First-principles data

[PBEsol] Sr2ScAsO6 (I4/m), window: 50 125: strongest Raman line between 50 and 125 cm⁻¹ = 95 cm⁻¹, scattering efficiency of the strongest Raman line between 50 and 125 cm⁻¹ = 34.7 10⁻⁹ per cm and steradian, scattering efficiency of all the Raman lines between 50 and 125 cm⁻¹, longitudinal ones aside = 34.7 10⁻⁹ per cm and steradian, share of the strongest Raman line between 50 and 125 cm⁻¹ in the spectrum's area = 10 %, highest vibration at Γ, without the longitudinal shift = 791 cm⁻¹